Simulation summary

B2GP-PLYP-D3(BJ)//ωB97X-D3(BJ) gives the gas-phase loss of neutral bis(trimethylsilyl)amido from GeF(hmds) on electron-impact ionization, giving GeF⁺ and 2 e⁻ (hmds: bis(trimethylsilyl)amido) (remark: not checked against measurements) a 0 K thermochemical limit for the reaction of 11.68 eV.